{"compound": "SnSiO4", "space_group": "I41md", "method": "DFT (PBEsol)", "hole mass (harmonic mean over directions) [m_e]": 1.372, "shear modulus (Hill average) [GPa]": 94.86, "Young's modulus (Hill average) [GPa]": 248.2, "elastic constant C11 [GPa]": 411.6, "elastic constant C12 [GPa]": 11.53, "elastic constant C13 [GPa]": 156.3}
{"compound": "Rb4MoSe2S2", "space_group": "Cmm2", "method": "DFT (PBE)", "hole mass (harmonic mean over directions) [m_e]": 2.332, "largest spin moment on one atom [μB]": 1.418, "energy of mixing from Rb4MoS4 and Rb4MoSe4 in the P-43m structure [meV/atom]": 0.119}
{"compound": "Sc2AlGa3N6", "space_group": "C2/m", "method": "DFT (PBE)", "hole mass (harmonic mean over directions) [m_e]": 0.623}
{"compound": "W2MoS3Se3", "space_group": "Cm", "method": "DFT-LDA", "hole mass (harmonic mean over directions) [m_e]": 0.735}
{"compound": "Al5P3As2", "space_group": "R3m", "method": "rSCAN", "hole mass (harmonic mean over directions) [m_e]": 0.322}
{"compound": "Ge3SnSi2N8", "space_group": "P1", "method": "DFT (PBE)", "remark": "doubtful", "hole mass (harmonic mean over directions) [m_e]": 1.380}
{"compound": "W2SSe3", "space_group": "C2/m", "system": "sheet, 2-layer stack", "method": "rev-vdW-DF2", "hole mass (harmonic mean over directions) [m_e]": 1.157}
{"compound": "MgCdSi2As4", "space_group": "I-4", "method": "r2SCAN meta-GGA", "hole mass (harmonic mean over directions) [m_e]": 0.248, "highest zone-centre vibration of the computed cell [cm⁻¹]": 390.4, "energy of mixing from CdSiAs2 and MgSiAs2 in the I-42d structure [meV/atom]": -1.741}
{"compound": "BaPbSn2O6", "space_group": "I-42m", "method": "DFT (PBE)", "hole mass (harmonic mean over directions) [m_e]": 1.808}
{"compound": "In5AlAs4P2", "space_group": "Pmm2", "method": "r2SCAN meta-GGA", "hole mass (harmonic mean over directions) [m_e]": 0.126, "energy of mixing from In5AlP6 and In5AlAs6 in the Pmm2 structure [meV/atom]": 5.085}
{"compound": "Cd2MgZnTe4", "space_group": "I-4", "method": "DFT (PBE)", "hole mass (harmonic mean over directions) [m_e]": 0.222, "shear modulus (Hill average) [GPa]": 14.79, "Young's modulus (Hill average) [GPa]": 39.14, "highest zone-centre vibration of the computed cell [cm⁻¹]": 244.5, "energy of mixing from CdZnTe2 and CdMgTe2 in the I-42d structure [meV/atom]": 3.221, "Poisson's ratio (Hill average)": 0.323}
{"compound": "Sc3GaIn2N6", "space_group": "Pm", "method": "DFT (PBEsol)", "remark": "doubtful", "hole mass (harmonic mean over directions) [m_e]": 0.660}
{"compound": "In3AlGa2N6", "space_group": "P31m", "method": "rSCAN", "hole mass (harmonic mean over directions) [m_e]": 0.358}
{"compound": "WMoO6", "space_group": "Pm", "system": "sheet, 1 layer thick", "method": "rVV10", "hole mass (harmonic mean over directions) [m_e]": 1.220}
{"compound": "SnGeSi4", "space_group": "Imm2", "method": "GLLB-SC", "hole mass (harmonic mean over directions) [m_e]": 0.188}
{"compound": "Na3LiC4", "space_group": "Pmm2", "method": "DFT (PBE)", "remark": "doubtful", "hole mass (harmonic mean over directions) [m_e]": 2.101}
{"compound": "PbHgSe2", "space_group": "R3m", "method": "DFT-LDA", "hole mass (harmonic mean over directions) [m_e]": 0.627, "shear modulus (Hill average) [GPa]": 8.75, "Young's modulus (Hill average) [GPa]": 23.73, "elastic constant C11 [GPa]": 48.75, "elastic constant C12 [GPa]": 24.84}
{"compound": "Cs4AgAu3O4", "space_group": "Fmm2", "method": "PBE+D3(BJ)", "remark": "doubtful", "hole mass (harmonic mean over directions) [m_e]": 3.836}
{"compound": "AlInGaAs3", "space_group": "Cc", "method": "DFT (PBEsol)", "hole mass (harmonic mean over directions) [m_e]": 0.102, "energy of mixing from In2GaAs3 and Al2GaAs3 in the Imm2 structure [meV/atom]": 1.153}
{"compound": "Sn3Ge5S3Se5", "space_group": "Pm", "system": "sheet, 2-layer stack", "method": "rev-vdW-DF2", "hole mass (harmonic mean over directions) [m_e]": 0.272}
{"compound": "In2SeS", "space_group": "P3m1", "system": "sheet, 1 layer thick", "method": "vdW-DF-C09", "hole mass (harmonic mean over directions) [m_e]": 3.625}
{"compound": "BiSbTe3", "space_group": "R3m", "system": "sheet, 1 layer thick", "method": "PBE+D3(BJ)", "hole mass (harmonic mean over directions) [m_e]": 0.368}
{"compound": "Ga2Al2Se3S3", "space_group": "Cm", "method": "rev-vdW-DF2", "hole mass (harmonic mean over directions) [m_e]": 0.828}
{"compound": "P-AuBr", "system": "sheet, 2-layer stack", "method": "PBE+D3(BJ)", "remark": "doubtful", "hole mass (harmonic mean over directions) [m_e]": 0.413}
{"compound": "Cs4Sb3As3", "space_group": "Cm", "method": "DFT (PBE)", "hole mass (harmonic mean over directions) [m_e]": 0.507}
{"compound": "In4Ga2Se5S", "space_group": "Cm", "method": "PBE+D3(BJ)", "hole mass (harmonic mean over directions) [m_e]": 0.164}
{"compound": "Ga4Te3S", "space_group": "Cm", "method": "rVV10", "hole mass (harmonic mean over directions) [m_e]": 0.331, "shear modulus (Hill average) [GPa]": 15.82, "Young's modulus (Hill average) [GPa]": 39.68, "highest zone-centre vibration of the computed cell [cm⁻¹]": 280.3, "Poisson's ratio (Hill average)": 0.255}
{"compound": "Mg6SeSTe4", "space_group": "Cm", "method": "r2SCAN meta-GGA", "hole mass (harmonic mean over directions) [m_e]": 0.359, "energy of mixing from Mg3SeTe2 and Mg3STe2 in the C2/m structure [meV/atom]": 0.957}
{"compound": "InGa3P3As", "space_group": "P1", "method": "DFT-LDA", "hole mass (harmonic mean over directions) [m_e]": 0.137}
{"compound": "BiInSe3", "space_group": "R3m", "system": "sheet, 1 layer thick", "method": "DFT-LDA", "hole mass (harmonic mean over directions) [m_e]": 0.422}
{"compound": "hexagonal MoTe2", "method": "DFT-LDA", "remark": "doubtful", "hole mass (harmonic mean over directions) [m_e]": 1.487}
{"compound": "InSiGeNbO8", "space_group": "I-4m2", "method": "DFT (PBEsol)", "remark": "doubtful", "hole mass (harmonic mean over directions) [m_e]": 1.618}